* tetragonal GaTlTe₂ (No. 140): r²SCAN electronic contribution to the dielectric constant from r2SCAN 11.72
* monoclinic ZrLi₁₁As₅ (No. 8): r²SCAN electronic contribution to the dielectric constant from r2SCAN 7.68
* tetragonal ZrGeO₄ (No. 88): r²SCAN electronic contribution to the dielectric constant from r2SCAN 4.53
* orthorhombic BaBS₃ (No. 58): r²SCAN electronic contribution to the dielectric constant from r2SCAN 3.96
* trigonal Nb₂Ca₄O₉ (No. 165): r²SCAN electronic contribution to the dielectric constant from r2SCAN 3.80
* orthorhombic SnMgAsP (No. 24): r²SCAN electronic contribution to the dielectric constant from r2SCAN 8.89
* orthorhombic NbCuK₂S₄ (No. 70): r²SCAN electronic contribution to the dielectric constant from r2SCAN 4.42
* monoclinic YSbSe₃ (No. 11): r²SCAN electronic contribution to the dielectric constant from r2SCAN 8.55
* PbHfS3 (Pnma): r²SCAN electronic contribution to the dielectric constant from r2SCAN 8.68
* orthorhombic Sn₃TiO₈ (No. 71): r²SCAN electronic contribution to the dielectric constant from r2SCAN 4.66
* trigonal Al₂InF₉ (No. 165): r²SCAN electronic contribution to the dielectric constant from r2SCAN 2.05
* monoclinic Zn₃Rb₂O₄ (No. 15): r²SCAN electronic contribution to the dielectric constant from r2SCAN 3.60
* orthorhombic Ga₂Na₂GeS₆ (No. 43): r²SCAN electronic contribution to the dielectric constant from r2SCAN 4.28
* trigonal Ta₄Sr₅O₁₅ (No. 164): r²SCAN electronic contribution to the dielectric constant from r2SCAN 4.22
* tetragonal Al₂BeSiN₄ (No. 121): r²SCAN electronic contribution to the dielectric constant from r2SCAN 4.26
* Zn2GeS4 (I-42m): r²SCAN electronic contribution to the dielectric constant from r2SCAN 5.52